Simulation summary

When Fe<sub>6</sub>PtPdNi<sub>2</sub> in No. 99 is calculated with PBEsol, the formation energy is -0.01 eV/atom.
We ran optB88-vdW on Hf<sub>3</sub>NbN<sub>4</sub> in No. 15 (remark: doubtful: it includes the strain energy of another functional's geometry) and found that its formation energy is -1.96 eV/atom.
When CsPdO<sub>6</sub>I in No. 149 is calculated with MACE-MPA-0 (machine-learned potential), the formation energy is -0.82 eV/atom.
We ran r²SCAN on Co<sub>3</sub>Cu<sub>2</sub>Al<sub>8</sub> in No. 65 and found that its formation energy is -0.33 eV/atom.